{"formula": "NaRh2O4", "sg": "Pnma", "xc": "DFT (PBEsol)", "D_calc [g cm⁻³]": 6.69, "electronic density of states at the Fermi level N(E_F) [per eV per atom]": 0.66}
{"formula": "Au2AsP2", "sg": "C2/m", "xc": "DFT (r2SCAN)", "D_calc [g cm⁻³]": 8.78, "energy above the lowest-energy combination of other phases [meV per atom]": -31, "energy of cohesion [eV atom⁻¹]": 3.45, "electronic density of states at the Fermi level N(E_F) [per eV per atom]": 0.01}
{"formula": "rhombohedral LiMnI3", "sg": "R-3, rhombohedral", "xc": "r2SCAN+U", "D_calc [g cm⁻³]": 4.59, "energy above the lowest-energy combination of other phases [meV per atom]": 40}
{"formula": "Sr5CaO6", "sg": "C2/m", "xc": "DFT (r2SCAN)", "D_calc [g cm⁻³]": 4.78, "energy above the lowest-energy combination of other phases [meV per atom]": 17, "energy of cohesion [eV atom⁻¹]": 5.34}
{"formula": "tetragonal SrCu4Zn8", "sg": "I4/mmm, tetragonal", "xc": "r2SCAN+rVV10", "D_calc [g cm⁻³]": 7.54, "energy above the lowest-energy combination of other phases [meV per atom]": 48, "energy of cohesion [eV atom⁻¹]": 2.60, "electronic density of states at the Fermi level N(E_F) [per eV per atom]": 0.39}
{"formula": "orthorhombic NaPtCu", "sg": "Imma, orthorhombic", "xc": "DFT (r2SCAN)", "D_calc [g cm⁻³]": 9.60, "energy above the lowest-energy combination of other phases [meV per atom]": -20, "energy of cohesion [eV atom⁻¹]": 3.81, "electronic density of states at the Fermi level N(E_F) [per eV per atom]": 0.37}
{"formula": "infinite-layer SrCuO2", "sg": "P4/mmm, tetragonal", "xc": "r2SCAN+U", "D_calc [g cm⁻³]": 5.76, "energy above the lowest-energy combination of other phases [meV per atom]": 11, "experimental value": "SrCuO2 (Cmcm): density 5.32 g/cm³ (single crystal, X-ray density)"}
{"formula": "tetragonal PrTeCl", "sg": "P4/nmm, tetragonal", "xc": "r2SCAN+rVV10", "D_calc [g cm⁻³]": 6.09, "energy above the lowest-energy combination of other phases [meV per atom]": -16}
{"formula": "triclinic Ga7Sn8RuF40", "sg": "P-1, triclinic", "xc": "DFT (r2SCAN)", "D_calc [g cm⁻³]": 4.88, "energy above the lowest-energy combination of other phases [meV per atom]": 52, "energy of cohesion [eV atom⁻¹]": 4.17}
{"formula": "BaSiP2", "sg": "I-42d", "xc": "DFT (r2SCAN)", "D_calc [g cm⁻³]": 3.82, "energy above the lowest-energy combination of other phases [meV per atom]": 40, "energy of cohesion [eV atom⁻¹]": 4.21}
{"formula": "cubic HfZr26P27", "sg": "Fm-3m, cubic", "xc": "DFT (r2SCAN)", "D_calc [g cm⁻³]": 5.63, "energy above the lowest-energy combination of other phases [meV per atom]": 45, "energy of cohesion [eV atom⁻¹]": 6.06, "electronic density of states at the Fermi level N(E_F) [per eV per atom]": 0.40}
{"formula": "orthorhombic ScAsTe4", "sg": "Pmn21, orthorhombic", "case": "nonmagnetic calculation", "xc": "rev-vdW-DF2", "D_calc [g cm⁻³]": 5.61, "electronic density of states at the Fermi level N(E_F) [per eV per atom]": 0.073}
{"formula": "monoclinic BaGe7N10", "sg": "Pc, monoclinic", "xc": "DFT (r2SCAN)", "D_calc [g cm⁻³]": 5.21, "energy above the lowest-energy combination of other phases [meV per atom]": 29, "energy of cohesion [eV atom⁻¹]": 4.57}
{"formula": "Be36Ge(CN2)35N2", "sg": "I-42m", "xc": "DFT (r2SCAN)", "D_calc [g cm⁻³]": 2.20, "energy above the lowest-energy combination of other phases [meV per atom]": 89, "energy of cohesion [eV atom⁻¹]": 5.72}
{"formula": "monoclinic ordered Mg0.5Cd0.5Te0.25Se0.75", "sg": "C2, monoclinic", "xc": "r2SCAN+rVV10", "D_calc [g cm⁻³]": 4.61, "energy above the lowest-energy combination of other phases [meV per atom]": 49, "energy of cohesion [eV atom⁻¹]": 3.11}
{"formula": "half-Heusler NbIrGe", "sg": "F-43m, cubic", "xc": "DFT (r2SCAN)", "D_calc [g cm⁻³]": 11.08, "energy above the lowest-energy combination of other phases [meV per atom]": -203, "energy of cohesion [eV atom⁻¹]": 6.52}
{"formula": "orthorhombic Zn3N4Te", "sg": "Pmn21, orthorhombic", "xc": "DFT (r2SCAN)", "D_calc [g cm⁻³]": 6.27, "energy of cohesion [eV atom⁻¹]": 3.10}
{"formula": "Ag16Zn8ZrSi7O32", "sg": "P1", "xc": "r2SCANh", "D_calc [g cm⁻³]": 6.01, "energy above the lowest-energy combination of other phases [meV per atom]": 33}
{"formula": "Sc7Mo12TcO48", "sg": "P1", "xc": "DFT (r2SCAN)", "D_calc [g cm⁻³]": 3.16, "energy above the lowest-energy combination of other phases [meV per atom]": 11, "energy of cohesion [eV atom⁻¹]": 6.07}
{"formula": "hexagonal ScNbN2", "sg": "P63/mmc, hexagonal", "xc": "DFT (r2SCAN)", "D_calc [g cm⁻³]": 6.38, "energy above the lowest-energy combination of other phases [meV per atom]": -107, "energy of cohesion [eV atom⁻¹]": 6.88}
{"formula": "LiSnCl3", "sg": "R-3", "xc": "r2SCAN+rVV10", "D_calc [g cm⁻³]": 3.12, "energy above the lowest-energy combination of other phases [meV per atom]": 67, "energy of cohesion [eV atom⁻¹]": 3.32}
{"formula": "cubic Rh7Ge", "sg": "Fm-3m, cubic", "xc": "DFT (r2SCAN)", "D_calc [g cm⁻³]": 11.96, "energy above the lowest-energy combination of other phases [meV per atom]": 36, "energy of cohesion [eV atom⁻¹]": 5.38, "electronic density of states at the Fermi level N(E_F) [per eV per atom]": 0.87}
{"formula": "orthorhombic Ti2Rh5Al", "sg": "Pbam, orthorhombic", "xc": "DFT (PBEsol)", "D_calc [g cm⁻³]": 9.63, "energy above the lowest-energy combination of other phases [meV per atom]": -35, "electronic density of states at the Fermi level N(E_F) [per eV per atom]": 0.56}
{"formula": "BiAlO4", "sg": "Cmmm", "xc": "DFT (r2SCAN)", "D_calc [g cm⁻³]": 7.44, "energy above the lowest-energy combination of other phases [meV per atom]": 104, "energy of cohesion [eV atom⁻¹]": 4.71}
{"formula": "orthorhombic SrCaInN", "sg": "Cmcm, orthorhombic", "xc": "DFT (r2SCAN)", "D_calc [g cm⁻³]": 4.37, "energy above the lowest-energy combination of other phases [meV per atom]": 7, "energy of cohesion [eV atom⁻¹]": 3.53, "electronic density of states at the Fermi level N(E_F) [per eV per atom]": 0.28}
{"formula": "delafossite CuScO2", "sg": "R-3m, rhombohedral", "xc": "r2SCAN+rVV10", "D_calc [g cm⁻³]": 4.63, "energy above the lowest-energy combination of other phases [meV per atom]": 25, "energy of cohesion [eV atom⁻¹]": 6.13}
{"formula": "B2 YRh", "sg": "Pm-3m", "xc": "DFT (LDA)", "D_calc [g cm⁻³]": 8.47, "energy above the lowest-energy combination of other phases [meV per atom]": -66, "electronic density of states at the Fermi level N(E_F) [per eV per atom]": 0.47}
{"formula": "hexagonal Lu3PbC2", "sg": "P63/mmc, hexagonal", "xc": "DFT (r2SCAN)", "D_calc [g cm⁻³]": 10.93, "energy above the lowest-energy combination of other phases [meV per atom]": 57, "energy of cohesion [eV atom⁻¹]": 5.75, "electronic density of states at the Fermi level N(E_F) [per eV per atom]": 0.41}
{"formula": "monoclinic LiZr4Te8", "sg": "C2/m, monoclinic", "xc": "DFT (r2SCAN)", "D_calc [g cm⁻³]": 5.84, "energy above the lowest-energy combination of other phases [meV per atom]": -2, "energy of cohesion [eV atom⁻¹]": 4.37, "electronic density of states at the Fermi level N(E_F) [per eV per atom]": 0.36}
{"formula": "Y3W(PO4)4", "sg": "P1", "xc": "DFT (r2SCAN)", "D_calc [g cm⁻³]": 5.04, "energy above the lowest-energy combination of other phases [meV per atom]": 152, "energy of cohesion [eV atom⁻¹]": 6.16}
{"formula": "InGa3N4", "sg": "Cm", "xc": "r2SCAN+rVV10", "D_calc [g cm⁻³]": 6.42, "energy above the lowest-energy combination of other phases [meV per atom]": 54, "energy of cohesion [eV atom⁻¹]": 4.38}
{"formula": "fluorite-type DyH2", "xc": "DFT (r2SCAN)", "D_calc [g cm⁻³]": 7.86, "electronic density of states at the Fermi level N(E_F) [per eV per atom]": 0.209, "experimental value": "density 7.76 g/cm³ (fluorite)"}